Simulation summary

HSE06-D3(BJ) predicts that the band of the O-H stretch of hydrogen-bonded OH bonded to Si (one mode per cell) at the reacting site after the step O-HfCl3* + H2O2 → O-HfCl2(OOH)* + HCl (earlier: HfCl4 binds at O-H and loses Cl as HCl) on low-cristobalite SiO2(101) (single-silanol coverage: 4.9 nm⁻²) (1.6 nm² cell) (remark: such values missed their lab check in r2SCAN+rVV10; the product may have lower forms) has a harmonic vibrational frequency of 3649 cm-1.
PBEsol gives the band of the free N-H stretch of hydrogen-bonded NH2 bonded to Si (the lower in wavenumber of 2 such; one mode per cell) at the reacting site after the step N-HfCl(NH2)2* + NH3 → N-Hf(NH2)3* + HCl (earlier: HfCl4 binds at N-H and loses Cl as HCl, then NH3 replaces the grafted group's Cl with NH2, releasing HCl (twice)) on β-Si3N4(0001) with NH2 and NH coverages of 6.0 and 6.0 nm⁻² (1.5 nm² cell) (remark: such values missed their lab check in r2SCAN+rVV10; the product may have lower forms) a harmonic vibrational frequency of 3439 cm-1.
r2SCAN+rVV10 gives the band of the C-C stretch of CH3 bonded to C (mixed with the rock of CH3 bonded to C; the lower in wavenumber of 2 such; 2 modes per cell) at the reacting site after the step O-H* + Si(OEt)4 → O-Si(OEt)3* + EtOH on a-InGaZnO4 with 6.9 surface OH sites per nm² (1.2 nm² cell) (remark: such values missed their lab check in r2SCAN+rVV10; one small patch, and a learned potential made the glass; the product may have lower forms) an intensity-weighted band center in the harmonic approximation of 949 cm-1.